First-principles data

Task: estimate the rev-vdW-DF2 result for AlBrCl2 on Al-terminated γ-TiAl(110).
Answer: smallest bond length between Al of the adsorbate and Ti of the surface 2.73 Å, shortest bond from adsorbate Al to surface Al 2.86 Å, smallest bond length between Cl of the adsorbate and Al of the surface 2.37 Å, intra-adsorbate Al–Br bond length 2.35 Å and intra-adsorbate Al–Cl bond length 2.36 Å